In the lab, unstrained CdS (phase not stated) shows a hole mass of 0.8 m_e (weighted average). zinc-blende cadmium sulphide (+3% axial strain in the [110] direction) was studied in optB88-vdW, where its hole effective mass (harmonic mean over directions) equals 0.273 m_0, its strain energy equals 3.114 meV atom⁻¹ and its applied uniaxial stress (σ > 0 for tension) equals 1.261 GPa. Within WC, Si2CN4 (Aea2) (-0.5% axial strain in the [010] direction) (remark: doubtful) is found to have a hole effective mass (harmonic mean over directions) of 1.792 m_0.